r²SCAN run on niobium nickel arsenide (NbNiAs2) [Pnma, No. 62] finished: interband ε2 (0.5 eV) = 50, interband ε2 (0.75 eV) = 44, interband ε2 (1 eV) = 39, interband ε2 (1.25 eV) = 31, interband ε2 (1.5 eV) = 23, interband ε2 (2 eV) = 18
r²SCAN run on yttrium ruthenium boride (Y3RuB7) [Cmcm, No. 63] finished: interband ε2 (0.5 eV) = 13, interband ε2 (0.75 eV) = 24, interband ε2 (1 eV) = 22, interband ε2 (1.25 eV) = 13, interband ε2 (1.5 eV) = 17, interband ε2 (2 eV) = 12
r²SCAN run on palladium platinum boride (PdPtB) [P2/m, No. 10] finished: interband ε2 (3 eV) = 11, interband ε2 (5 eV) = 11
r²SCAN run on SrRhAs [I41md] finished: interband ε2 (3 eV) = 6.1, interband ε2 (5 eV) = 4.7
r²SCAN run on LaTaAsO [P4/nmm, No. 129] finished: interband ε2 (0.5 eV) = 5.5, interband ε2 (0.75 eV) = 1.7, interband ε2 (1 eV) = 0.96, interband ε2 (1.25 eV) = 0.79, interband ε2 (1.5 eV) = 1.0, interband ε2 (2 eV) = 5.9
r²SCAN run on intermetallic Zr2Ti3Al [P-62c, No. 190] finished: interband ε2 (0.5 eV) = 66, interband ε2 (0.75 eV) = 35, interband ε2 (1 eV) = 32, interband ε2 (1.25 eV) = 30, interband ε2 (1.5 eV) = 32, interband ε2 (2 eV) = 28
r²SCAN run on intermetallic Ca3Ag4Zn4 [C2/m, No. 12] finished: interband ε2 (0.5 eV) = 112, interband ε2 (0.75 eV) = 58, interband ε2 (1 eV) = 32, interband ε2 (1.25 eV) = 23, interband ε2 (1.5 eV) = 15, interband ε2 (2 eV) = 7.4
r²SCAN run on intermetallic Ta6NiRu5 [Immm, No. 71] finished: interband ε2 (0.5 eV) = 122, interband ε2 (0.75 eV) = 52, interband ε2 (1 eV) = 30, interband ε2 (1.25 eV) = 22, interband ε2 (1.5 eV) = 20, interband ε2 (2 eV) = 23
r²SCAN run on Ce3Ir2B2N3 [I4/mmm, No. 139] finished: interband ε2 (0.5 eV) = 31, interband ε2 (0.75 eV) = 24, interband ε2 (1 eV) = 14, interband ε2 (1.25 eV) = 12, interband ε2 (1.5 eV) = 11, interband ε2 (2 eV) = 11
r²SCAN run on intermetallic Zr3Cu6Ga5 [Immm, No. 71] finished: interband ε2 (0.5 eV) = 71, interband ε2 (0.75 eV) = 48, interband ε2 (1 eV) = 36, interband ε2 (1.25 eV) = 32, interband ε2 (1.5 eV) = 22, interband ε2 (2 eV) = 19
r²SCAN run on Ta2BSb [P63/mmc, No. 194] finished: interband ε2 (0.5 eV) = 48, interband ε2 (0.75 eV) = 38, interband ε2 (1 eV) = 33, interband ε2 (1.25 eV) = 33, interband ε2 (1.5 eV) = 31, interband ε2 (2 eV) = 18
r²SCAN run on intermetallic Y3Au3Ga8 [C2/m, No. 12] finished: interband ε2 (0.5 eV) = 96, interband ε2 (0.75 eV) = 58, interband ε2 (1 eV) = 38, interband ε2 (1.25 eV) = 32, interband ε2 (1.5 eV) = 34, interband ε2 (2 eV) = 24
r²SCAN run on MgNi6In8 [R-3] finished: interband ε2 (0.5 eV) = 31, interband ε2 (0.75 eV) = 17, interband ε2 (1 eV) = 18, interband ε2 (1.25 eV) = 16, interband ε2 (1.5 eV) = 15, interband ε2 (2 eV) = 19
r²SCAN run on intermetallic CaMgInSn [Pmmm, No. 47] finished: interband ε2 (0.5 eV) = 36, interband ε2 (0.75 eV) = 43, interband ε2 (1 eV) = 54, interband ε2 (1.25 eV) = 40, interband ε2 (1.5 eV) = 26, interband ε2 (2 eV) = 16
r²SCAN run on intermetallic CaYPd6 [P4/mmm, No. 123] finished: interband ε2 (3 eV) = 18, interband ε2 (5 eV) = 9.0
r²SCAN run on Ti2GaB2 [Cmmm] finished: interband ε2 (0.5 eV) = 38, interband ε2 (0.75 eV) = 32, interband ε2 (1 eV) = 32, interband ε2 (1.25 eV) = 29, interband ε2 (1.5 eV) = 22, interband ε2 (2 eV) = 18